Simulation summary

1. monoclinic ZrO2 (P21/c), Cl on O's site next to interstitial F, charge +2, on the O site with 3 Zr at 2.05 to 2.16 Å: r2SCAN (remark: such values missed their lab check, which had only other elements) initial-state Zr 3d binding-energy shift from the perfect crystal (one atom 2.1 Å from the defect's centre) 0.72 eV, initial-state Zr 3d binding-energy shift from the perfect crystal (one atom 2.3 Å from the defect's centre) 0.71 eV, initial-state Zr 3d binding-energy shift from the perfect crystal (one atom 2.8 Å from the defect's centre) 0.59 eV, initial-state Zr 3d binding-energy shift from the perfect crystal (one atom 3.5 Å from the defect's centre) 0.60 eV
2. c-In$_{2}$O$_{3}$, H$_\text{i}$ center, charge state +1, C1 symmetry: HSE06 at r²SCAN's lattice bond length H-O (at the defect) 0.983 Å, distance H···O (to the nearest acceptor that the defect's H faces) 1.772 Å